DFT results

formula & system & theory & remark & result \\
\hline
amorphous SiO2 film surface with an areal OH density of 4.1/nm² & reaction O-H* + SiH3(nBu) → O-SiH2(nBu)* + H2 (SiH3(nBu) = butylsilane), A = 1.45 nm², P = 10 Pa & transition-state theory on rev-vdW-DF2//r2SCAN+rVV10 & this method missed its lab check on sticking probabilities; one patch of a glass that a learned potential made; the slab has a lower form & activation energy for reaction out of the adsorbed state from the Arrhenius equation at 250 °C 1.33 eV; log10 of the rate constant from the adsorbed state in s⁻¹ at 250 °C -1.6; log10 of the backward rate constant (s⁻¹) at 250 °C -11.7; log10 of the reactive sticking probability at 250 °C -13.5 \\
amorphous Al2O3 film surface with an areal OH density of 7.2/nm² & reaction [C2H3O2]* + Mo(MeCp)(CO)2(NO) → [C2H3O2]Mo(MeCp)(CO)(NO)* + CO (Mo(MeCp)(CO)2(NO) = dicarbonyl(methylcyclopentadienyl)(nitrosyl)molybdenum) at a full inhibitor layer of acetic acid (bound by AcOH + OH* → C2H3O2* + H2O; 5.4 per nm²), less one molecule per cell,, A = 1.11 nm², P = 10 Pa & transition-state theory on HSE06-D3(BJ)//r2SCAN+rVV10 & not checked against measurements; an unconfirmed saddle; one patch of a glass that a learned potential made; the reference layer relaxed to a lower form; the slab has a lower form; with estimated vibrations & activation energy for reaction out of the adsorbed state from the Arrhenius equation at 250 °C 2.01 eV; log10 of the rate constant from the adsorbed state in s⁻¹ at 250 °C -6.5; log10 of the backward rate constant (s⁻¹) at 250 °C 5.6; log10 of the reactive sticking probability at 250 °C -16.1 \\
Ru(0001), with a full layer of H in fcc hollows & reaction MoCl5 → MoCl4* + Cl*, 1.01 nm² cell, gas at 10 Pa & transition-state theory on rev-vdW-DF2//r2SCAN+rVV10 & this method missed its lab check on sticking probabilities; another reaction may be faster; crowded by its periodic images; the adsorbed molecule is an ion & activation energy for reaction out of the adsorbed state from the Arrhenius equation at 250 °C 0.41 eV; log10 of the rate constant from the adsorbed state in s⁻¹ at 250 °C 7.8; log10(r_fwd / s⁻¹) per site at 250 °C, reverse reaction neglected 0.1 \\
amorphous Si3N4 with 4.3 NH2 and 4.3 NH per nm² & reaction N-H* + PCl3 → N-PCl2* + HCl, 1.16 nm² cell, gas at 10 Pa & transition-state theory on optB88-vdW//r2SCAN+rVV10 & r2SCAN+rVV10 missed its lab check on sticking probabilities; its edge-sharing tetrahedra may be unusually reactive; one patch of a glass that a learned potential made; the adsorbed molecule has a nearly broken bond; the slab has a lower form & activation energy for reaction out of the adsorbed state from the Arrhenius equation at 250 °C 0.31 eV; log10 of the rate constant from the adsorbed state in s⁻¹ at 250 °C 9.4 \\